zinc-blende ZnS(110), with one H2S for each top Zn, a third of them split into SH and H, surface S atom (bonded to 2 H and Zn; donating an H bond to Cl, donating an H bond to S; level with the adsorbate-free surface's top heavy atom) beside reacted HCl (split into Cl (on Zn) and H (on S)), coverage 0.82 per nm² by PBEsol ΔSCF on r2SCAN+rVV10 geometries (remark: its lab check passed, but had no case like this; the surface is metastable, as it has a lower form; other products may be lower) -> BE(S 2p3/2) relative to E_vac of the surface prior to adsorption (single-line experimental calibration) 168.53 eV, S 2p3/2 BE shift from the substrate signal 2.06 eV
HfZrO4 in No. 7, Mg substitutional on Hf next to a F substitutional on O (Mg_Hf–F_O), polar orthorhombic phase, Hf and Zr in alternate (001) planes, charge 0, spin 1/2, on the O site with 1 Hf and 2 Zr at a mean 2.11 Å, about C1 symmetry, nucleus: Hf with 7 O at 2.02 to 2.26 Å, 2.26 Å from the atom with the most spin by DD-PBE0 on HSE06 geometries (remark: this charge is never the stable one; the isotropic part lacks core polarization) -> ¹⁷⁷Hf Fermi contact hyperfine interaction -14.5 MHz, axial part (A∥ − A_iso)/2 of the ¹⁷⁷Hf hyperfine tensor -0.53 MHz
adsorbate-free (111) surface of CoSi2 with Si/Co/Si as its top three atomic layers, C atom (bonded to H and 2 C, and to Si of the surface; one of 2 alike) of intact adsorbed CpH, adsorption density 0.91 nm⁻² by RPBE ΔSCF on r2SCAN+rVV10 geometries (remark: not checked against measurements) -> core-level C 1s binding-energy shift (relative to C bonded to H and 2 C in gaseous CpH, C-C 1.35 to 1.49 Å, after adding the adsorbate-free surface's work function) -1.09 eV
reaction Rh(CH2CHCHCH2)(Cp)* → Rh(CH2CHCHCH2)* + (Cp)* on Rh(100) by rev-vdW-DF2 (remark: this method missed its lab check; it probably has a faster way to split) -> apparent activation barrier, referenced to the gas-phase reactant -3.30 eV
AlH3(N(CH3)3) adsorbed on Al-terminated RuAl(100) precovered with 1.9 chd per nm², 1.61 nm² cell, chd: 1,3-cyclohexadiene by rev-vdW-DF2 -> shortest bond between an Al atom of the adsorbate and an Al atom of the surface 2.61 Å, shortest Al-Ru distance (adsorbate Al, surface Ru) 2.65 Å, shortest H-Al distance (adsorbate H, surface Al) 1.75 Å, intramolecular Al–N bond length of the adsorbed species 2.12 Å, intramolecular C–N bond length of the adsorbed species 1.49 Å, maximum Al–H bond distance in the adsorbate 1.83 Å
Ruddlesden-Popper Sr4Ti3O10 with 1 Sr replaced by Ca per 2 formula units, zero-stress equilibrium, P1 structure, high-symmetry RP parent axes a ≤ b by DFT (PBEsol) (remark: not checked against measurements) -> a-axis lattice constant 3.885 Å, b 3.890 Å, lattice parameter c 27.779 Å, V_f.u. 209.89 Å³, average bond angle at the anions bridging octahedra 172.5 degrees, maximum absolute deviation of the lattice angles α, β, γ from 90° 0.2 degrees
1T-HfS2, Pd substitutional on Hf (Pd_Hf), Δμ_i = 0 for all elements, relative to the elemental phases by r2SCAN+rVV10 with HSE06 band edges (remark: not checked against measurements) -> defect formation energy E^f for a mid-gap Fermi level 5.37 eV, equilibrium charge state for a mid-gap Fermi level 0.00 e
amorphous In-Ga-Zn-O (In:Ga:Zn = 3:1:1), In atom (bonded to 5 O; 2.06 Å from the defect) at an O vacancy (charge +2; the missing O was bonded to 1 In, 1 Ga and 1 Zn; nearest metals In at 2.1 Å, Ga at 2.1 Å, Zn at 2.4 Å, In at 3.2 Å and Ga at 3.3 Å) by DFT (r2SCAN) (remark: not checked against measurements; a learned potential made the glass; without the cell's charged background, about 0.2 eV higher per unit of positive charge; with the core hole its sign may differ) -> initial-state In 1s core-level binding energy shift relative to the In average in the defect-free film -0.02 eV, In 1s binding energy shift in the initial-state approximation, relative to the same atom without the defect 0.10 eV